First-principles data

With HSE, we obtain for model 2 of the a-SiO2/a-InGaZnO4 interface with a nearby oxygen vacancy (5.2 Å into the amorphous InGaZnO4 from interface 1, at a site bonded to 1 Ga + 1 In + 2 Zn) (remark: one site in one model; one charge is only metastable; the glass itself may hold the carrier; a nearby site is lower; a lower state of another sort isn't counted; not converged with the cell's size; a lower structure may be missing; this method missed its lab check) a thermodynamic charge-state transition energy (+2/+1) measured from the valence band top of amorphous InGaZnO4 of 3.09 eV, an Ec − E(+2/+1), amorphous InGaZnO4 of -0.47 eV, a thermodynamic charge-state transition energy (+2/+1) measured from the valence band top of amorphous SiO2 of 4.54 eV and an Ec − E(+2/+1), amorphous SiO2 of 2.93 eV.

With TASK, we obtain for an O vacancy near the interface of amorphous Al2O3 on amorphous InGaZnO4 (5.1 Å into the amorphous Al2O3 from interface 1, at a site bonded to 4 Al) (remark: one site in one model; one charge is only metastable; the same calculation in HSE06 missed its lab check) a thermodynamic charge-state transition energy (+1/0) measured from the valence band top of amorphous InGaZnO4 of 2.76 eV.

With HISS, we obtain for O vacancy with added H near the amorphous HfO2/amorphous InGaZnO4 interface (1.0 Å into the amorphous InGaZnO4 from interface 1) (remark: one site in one model; one charge is only metastable; the glass itself may hold the carrier; the passivant doesn't stay bonded at the defect; includes a wider rearrangement of the stack; its depth differs with its charge; the same calculation in HSE06 missed its lab check) a thermodynamic charge-state transition energy (+3/+1) measured from the valence band top of amorphous InGaZnO4 of 3.93 eV and a thermodynamic charge-state transition energy (+1/-1) measured from the valence band top of amorphous InGaZnO4 of 4.32 eV.